Simulation summary

compound, case, theory, remark, "Ti 2p3/2 core-level binding energy (CLBE, Fermi-level reference, aligned to one measured peak) [eV]"
(111)-oriented TiN with one NH on every N site of the next growth layer, "Ti atom (in Cl2Ti; bonded to 2 Cl, and to 3 N of the surface) of the adsorbed product of the step N-TiCl3* + H → N-TiCl2* + HCl (earlier: TiCl4 binds at N-H and loses Cl as HCl), 1.08 nm⁻² coverage", PBEsol ΔSCF on r²SCAN+rVV10 geometries, "its lab check passed, but had no case like this; an idealized termination; its calibration, in a metal, may not carry over; the product may have lower forms; less sure for a transition metal in a compound", 455.26